DFT results

Calculations on tetragonal Cl2 Rb2 S2 Zr1 [I4/mmm, tetragonal] with r2SCAN meta-GGA yield a V/N of 29.8 Å³ per atom.

With r2SCAN+rVV10, we obtain for tetragonal Cs1 F6 Hg2 In1 [I4̄, tetragonal] a D_calc of 5.65 g cm⁻³, a decomposition energy (negative if stable) of 221 meV per atom and a cohesive energy of 3.14 eV atom⁻¹.

With GGA-PBE, we obtain for cubic Bi2 O6 Rb1 Sr1 [Fm3̄m, cubic] a formation energy from the elements of -1.41 eV atom⁻¹.

With GGA-PBEsol, we obtain for hexagonal B1 Be3 Cr2 [P6₃/mmc, hexagonal] a magnetization M of 0.00 Bohr magnetons per atom.

Calculations on cubic Hg1 In1 Li1 Mg1 [F4̄3m, cubic] with r2SCAN, for the best-conducting or the mean polarisation (remark: above a zero of ε1 at 1.16 eV that is too damped to count) yield an energy ħω_pl of the lowest plasma resonance (highest-conductivity or mean polarisation) of 9.80 eV.

Calculations on monoclinic H3 Li1 O5 Se1 [Cc, monoclinic] with r2SCAN meta-GGA yield a magnetization M of 0.00 Bohr magnetons per atom.

With r2SCAN+rVV10, we obtain for orthorhombic Cs1 P1 S2 Se2 Sr1 [Pnma, orthorhombic] a formation energy from the elements of -1.32 eV atom⁻¹.

Calculations on LiAuS2 [P42/mmc] with HSE06 hybrid DFT yield a computed band gap of 1.08 eV.

Calculations on tetragonal Bi1 Pb1 Tl3 [I4mm, tetragonal] with PBEsol, Reuss's bound at 300 K yield a bulk modulus in the Reuss approximation at 300 K calculated with the PBEsol functional of 33.8 GPa.

Calculations on monoclinic As1 I1 S1 [P2₁/c, monoclinic] with HSE06 hybrid DFT yield a computed min. direct gap of 2.77 eV.

With PBEsol with the coupling to phonons, we obtain for SrHg3 [P63/mmc] a Sommerfeld constant γ of 9.91 mJ/(mol K²).

Calculations on hexagonal O3 S1 Tl3 V1 [P6₃, hexagonal] with r2SCAN meta-GGA yield a V/N of 26.0 Å³ per atom.